DFT results

TiFe7 (Pmmm, orthorhombic) was studied in DFT (r2SCAN), where its density ρ equals 7.52 g/cm^3, its decomposition energy ΔEd (compound minus competing phases) equals 31 meV per atom, its atomization energy per atom equals 4.72 eV atom⁻¹ and its DOS at EF equals 0.78 per eV per atom.
Zr3SnO8 (I-42m, tetragonal) was studied in r2SCAN+rVV10, where its density ρ equals 6.37 g/cm^3, its decomposition energy ΔEd (compound minus competing phases) equals 47 meV per atom and its atomization energy per atom equals 6.98 eV atom⁻¹.
Fe2SiO4 (Pnma) was studied in r2SCAN+U, where its density ρ equals 4.37 g/cm^3 and its decomposition energy ΔEd (compound minus competing phases) equals -21 meV per atom. Experimentally, Fe2SiO4 (Pnma) has a density of 4.34 g/cm³ (fayalite).
Within DFT (r2SCAN), tetragonal Rb2KScF6 is found to have a density ρ of 3.38 g/cm^3, a decomposition energy ΔEd (compound minus competing phases) of -14 meV per atom and an atomization energy per atom of 4.72 eV atom⁻¹.
gadolinium copper oxide (Gd2CuO4) (I4/mmm, tetragonal) was studied in r2SCAN+U, where its density ρ equals 8.20 g/cm^3 and its decomposition energy ΔEd (compound minus competing phases) equals 8 meV per atom.
Within DFT (r2SCAN), AgCuCdSiSe4 (Pc) is found to have a density ρ of 5.44 g/cm^3, a decomposition energy ΔEd (compound minus competing phases) of 6 meV per atom and an atomization energy per atom of 3.29 eV atom⁻¹.
Within DFT (r2SCAN), ZrAl3C3 (P63/mmc) is found to have a density ρ of 4.24 g/cm^3, a decomposition energy ΔEd (compound minus competing phases) of 26 meV per atom, an atomization energy per atom of 6.06 eV atom⁻¹ and a DOS at EF of 0.13 per eV per atom.
MnCoAl2 (I4/mmm) was studied in DFT (r2SCAN), where its density ρ equals 5.57 g/cm^3, its decomposition energy ΔEd (compound minus competing phases) equals 80 meV per atom, its atomization energy per atom equals 4.13 eV atom⁻¹ and its DOS at EF equals 0.40 per eV per atom.
orthorhombic lanthanum vanadium trioxide was studied in r2SCAN+U, where its density ρ equals 6.50 g/cm^3 and its decomposition energy ΔEd (compound minus competing phases) equals -62 meV per atom.
Within DFT (r2SCAN), wurtzite-kesterite Ag2ZnSiS4 is found to have a density ρ of 4.36 g/cm^3, a decomposition energy ΔEd (compound minus competing phases) of -16 meV per atom and an atomization energy per atom of 3.56 eV atom⁻¹. Measurements on Ag2ZnSiS4 (Pc) find a density of 4.366 g/cm³ (monoclinic, calculated from X-ray cell).
Ba2SrSn2O7 (I4/mmm, tetragonal) was studied in DFT (r2SCAN), where its density ρ equals 6.52 g/cm^3, its decomposition energy ΔEd (compound minus competing phases) equals 15 meV per atom and its atomization energy per atom equals 5.23 eV atom⁻¹.
Within r2SCAN+U, MnPa4O10 (I4/m) is found to have a density ρ of 9.69 g/cm^3, a decomposition energy ΔEd (compound minus competing phases) of -20 meV per atom and a DOS at EF of 0.39 per eV per atom.
Bi6WO12 (R-3, rhombohedral) was studied in DFT (r2SCAN), where its density ρ equals 9.19 g/cm^3, its decomposition energy ΔEd (compound minus competing phases) equals 13 meV per atom and its atomization energy per atom equals 4.47 eV atom⁻¹.
Within DFT (r2SCAN), Ti4CN (P21/c, monoclinic) is found to have a density ρ of 4.74 g/cm^3, a decomposition energy ΔEd (compound minus competing phases) of 0 meV per atom, an atomization energy per atom of 6.29 eV atom⁻¹ and a DOS at EF of 0.53 per eV per atom.
NaAl2Ge2 (P63/mmc) was studied in DFT (r2SCAN), where its density ρ equals 3.42 g/cm^3, its decomposition energy ΔEd (compound minus competing phases) equals 30 meV per atom, its atomization energy per atom equals 3.33 eV atom⁻¹ and its DOS at EF equals 0.34 per eV per atom.
Within optB86b-vdW, YB2C2 (P4/mbm, tetragonal) is found to have a density ρ of 4.41 g/cm^3, a decomposition energy ΔEd (compound minus competing phases) of -32 meV per atom and a DOS at EF of 0.18 per eV per atom.